First-principles data

rearranged form of bare β-Si3N4(0001), one impact of a neutral 50 eV Ar atom, incident at 55° from the normal, on a line that passes 0.82 Å from N 0.5 Å below the top and 1.53 Å from Si 1.9 Å below the top, slab at 0 K, depths below the host's highest atom, negative above it by r2SCAN molecular dynamics (remark: one trajectory, not a mean) => gain in potential energy (at 115.5 fs) 26.32 eV, gain in potential energy (at 156.8 fs) 26.13 eV, gain in potential energy (at 532 fs) 10.08 eV
clean Si(100)-p(2×2) asymmetric-dimer surface after addition of 10.2 Cl/nm², one impact of a neutral 35 eV Ar atom, incident along the normal, on a line that passes 1.55 Å from Cl 0.7 Å below the top and 1.81 Å from Cl 1.9 Å below the top, slab at 0 K, depths below the host's highest atom, negative above it by r2SCAN molecular dynamics (remark: one trajectory, not a mean) => gain in potential energy (at 33.6 fs) 8.54 eV, gain in potential energy (at 36.3 fs) 8.89 eV, gain in potential energy (at 79.3 fs) 12.25 eV, gain in potential energy (at 270.3 fs) 16.85 eV, gain in potential energy (at 495.3 fs) 12.72 eV, gain in potential energy (at 648.3 fs) 10.93 eV
TiN(111), with a full layer of O in the places of the next N, one impact of a neutral 25 eV Ar atom, incident along the normal, on a line that passes 0.46 Å from O 0.9 Å above the top and 1.34 Å from Ti at the top, slab at 0 K, depths below the host's highest atom, negative above it by r2SCAN molecular dynamics (remark: one trajectory, not a mean) => gain in potential energy (at 68.5 fs) 16.98 eV, gain in potential energy (at 93.5 fs) 14.50 eV, gain in potential energy (at 113.1 fs) 13.70 eV, gain in potential energy (at 132.7 fs) 9.10 eV, gain in potential energy (at 151 fs) 10.01 eV, gain in potential energy (at 169.3 fs) 9.32 eV